With r2SCAN, we obtain for Sc2S2Se [Immm] (+1% uniaxial strain along [001]) a volume of 23 A^3/atom.
With PBEsol, we obtain for AlPN2 [P-4m2] a volume of 11 A^3/atom.